Hg2 S4 Si1 in I4̄, neutral vacancy on the Si sublattice, 35-atom cell, from the pure elements
functional: HSE06
remark: doubtful: it includes the strain energy of another functional's geometry
formation energy: 4.48 eV

K1 Lu1 O2 in R3̄m, neutral vacancy on the Lu sublattice, 28-atom cell
functional: DD-r2SCANH
theoretical widest gap near the Fermi level: 4.503 eV
theoretical gap between filled and empty levels: 1.567 eV
net spin moment of the cell: 3 μB
largest spin moment on one atom: 0.507 μB

Li1 Se2 Tl1 Zn1 in P3m1
functional: HSE06
theoretical widest gap near the Fermi level: 1.424 eV
theoretical gap between filled and empty levels: 1.424 eV

Al8 C3 N4 in R3̄m, substitutional Si on the Al site (next to 3 C), 3.12% Si
functional: HSE06
density of states within about 0.4 eV of the Fermi level: 0.033 states/eV per atom

Cd1 Se3 Zn2(010) surface in Cc, 6.1 Å film
functional: LDA
ionization potential: 5.82 eV

Cd1 S4 Zn3(010) surface in Pmn2₁, 13.4 Å film
functional: LDA
surface energy: 0.73 J/m²

SrNiH6 in R-3m, (11-20) surface, 9.3 Å film
functional: HSE06
surface energy: 0.56 J/m²

Al6 Cu1 Ta1 in P4/mmm, neutral vacancy on the Al sublattice (next to 8 Al and 4 Ta), 32-atom cell, from the pure elements
functional: PBEsol
formation energy: 1.11 eV

As1 Se2 in C2/m, nanosheet, 3 layers
functional: r2SCAN+D3(BJ)
cleavage energy: 0.36 J/m²

Pt1 Se6 Sn2 in R3̄, nanosheet, 2 layers
functional: LDA
ionization potential: 5.87 eV

Au1 C2 Cr4 Ge1(112̄0) surface in P6̄m2, 5.8 Å film
functional: HSE06
density of states within about 0.2 eV of the Fermi level: 0.236 states/eV per atom
spin polarisation near the Fermi level: 4.25 %
largest spin moment on one atom: 2.776 μB

Mo2ReSSe5 in Cm, sheet, 1 layer
functional: HSE06+D3(BJ)
remark: doubtful: it includes the strain energy of another functional's geometry
formation energy: -0.42 eV per atom

Sc6 Si1 Sn2 in P6̄2m
functional: r²SCAN
formation energy: -0.67 eV per atom

Br2 Cl4 Cs2 Te1 in I4/mmm
functional: DSH
theoretical band gap: 4.48 eV

S2 Se4 Sn3 in C2/m, nanosheet, 2 layers
functional: r2SCAN+D3(BJ)
cleavage energy: 0.29 J/m²

TiSn3S5Se3 in P1, neutral S vacancy (site 2 of 5), 24-atom cell
functional: HISS
density of states within about 0.4 eV of the Fermi level: 0.102 states/eV per atom

Mo1 Pt4 Si6 V1 in Pm, neutral N in an interstitial position, 24-atom cell
functional: r²SCAN
largest shift of a host atom: 0.301 Å

NbPd6Cu in P4/mmm, neutral Pd-on-Cu antisite, 32-atom cell, from the pure elements
functional: N12
remark: doubtful: it includes the strain energy of another functional's geometry
formation energy: 0.22 eV

As1 Ga4 In1 Sb4(100) surface in Imm2, 8.7 Å film
functional: BEEF-vdW
remark: doubtful: it includes the strain energy of another functional's geometry
surface energy: 0.47 J/m²

Gd1 O4 Ru1(001) surface in P2₁/c, 7.2 Å film
functional: PBEsol
remark: not the ground state; doubtful
net magnetic moment: 1.17 μB per atom

C1 Hf1 Nb1 Sn1 in P3̄m1
functional: r²SCAN
volume: 16.6 Å³ per atom

Br1 I5 In2 K2 in P1
functional: HSE06
theoretical band gap: 1.47 eV

SrBPO₅ (strontium borophosphate) in P3₁21, neutral H in an interstitial position, 24-atom cell
functional: r²SCAN
net spin moment of the cell: 1 μB

Cu1 Ni8(110) surface in I4/mmm, 15.6 Å film
functional: r²SCAN
work function: 4.87 eV

Al1 Mn1 Ru1 Ti1(110) surface in F4̄3m, 6.3 Å film
functional: WC
work function: 4.37 eV

Al2 C1 La1 Mn2 in P4/mmm, neutral C antisite on the Al site, 24-atom cell
functional: r²SCAN
mean outward shift of the defect site's first shell of neighbours: -0.130 Å
largest shift of a host atom: 0.164 Å

Sc3Ni2Ga in P4/mmm, (110) surface, 4.5 Å film
functional: HSE06
work function: 3.24 eV

Al2 Ga3 In3 P8 in Pmm2, substitutional Ge on the P site (next to 1 Al, 1 Ga and 2 In), 1 in 16
functional: PBEsol
theoretical widest gap near the Fermi level: 0.775 eV
theoretical gap between filled and empty levels: 0.000 eV

Ag1 Ga1 P2 S2 Se4 in C2
functional: mTASK
mean electron effective mass: 0.42 electron masses

SrY2Al9 in R-3m, neutral Y interstitial, 48-atom cell, from the pure elements
functional: r²SCAN
formation energy: 3.02 eV

Fe4Pt4Ni5 in I4/m
functional: SOGGA
remark: doubtful: it includes the strain energy of another functional's geometry
formation energy: -0.09 eV per atom

CeCuAl in P-62m
functional: HSE06
net magnetic moment: 0.38 μB per atom